DFT results

compound, space group, case, functional, result
Zr₃GeO₈, I4̄2m, -, "r²SCAN, without spin-orbit coupling, over all directions", average electron effective mass 1.52 m_0
CaV₂O₉P₂, Pnma, -, r²SCAN+U, "thermal-conductivity-weighted median phonon mean free path Λ50 at 300 K (Boltzmann transport, r2SCAN with Hubbard U) 5.9 nm; four-phonon contribution to the total scattering rate of heat-carrying phonons at 300 K (BTE, r2SCAN+U) 23.0 %"
Ba₆YMnB₆O₁₈, P1̄, -, r²SCAN+U, mean atomic volume 13.9 Å³ per atom
hexagonal BaAl2O4, P63, -, r2SCAN, density 4.07 g/cm^3; energy above the lowest-energy combination of other phases -23 meV atom⁻¹; cohesive energy per atom 6.27 eV atom⁻¹
Y5InTe4, I4/m, -, r²SCAN+rVV10, rigidity modulus 35 GPa; Young modulus 89 GPa
Fe₂CaSi₂, I4/mmm, -, r2SCAN, rigidity modulus 67 GPa; Young modulus 162 GPa
GaMgY, P6̄2m, -, r2SCAN, calculated VBM–CBM gap 0.00 eV
Bi₄O₄Se₃, Amm2, -, HSE06+D3, formation enthalpy -0.86 eV atom⁻¹
GaSCl, Pca2₁, -, r2SCAN, electronic dielectric constant 4.05
TmCa₂SbO₆, R3̄, -, HSE06, "highest zone-centre vibrational wavenumber from HSE06, excluding the LO shift 762 cm^-1; HSE06 Raman efficiency of the most intense line above 50 cm⁻¹ 89.1 10⁻⁹ per cm and steradian; total Raman dS/dΩ (HSE06, non-LO modes with ω > 50 cm⁻¹) 205.3 10⁻⁹ per cm and steradian; HSE06 area fraction of the strongest peak in the Raman spectrum 43 %; dominant Raman peak frequency from the HSE06 hybrid functional 762 cm^-1"
sodium thioantimonite(100), P2₁3, -, r²SCAN+rVV10, surface energy per unit area 0.39 J m⁻²
Ti3SiN2, P63/mmc, -, r2SCAN, "phonon-limited resistivity at 300 K along the most conductive direction (r2SCAN, with any spin-orbit correction) 49.36 uOhm cm"
Zr₄MgO₉, C2/m, -, HSE06, calculated min. direct gap 5.37 eV; bandgap calculated with spin–orbit coupling (SOC) 5.31 eV
In2V2O7, C2/m, (20-1) surface, r2SCAN, surface energy per unit area 0.89 J m⁻²
PdNi₃Si₄, P2₁/m, -, r2SCAN, rigidity modulus 81 GPa; Young modulus 211 GPa
Mo₂Pu₂C₃, C2/m, -, r2SCAN, formation enthalpy -0.28 eV atom⁻¹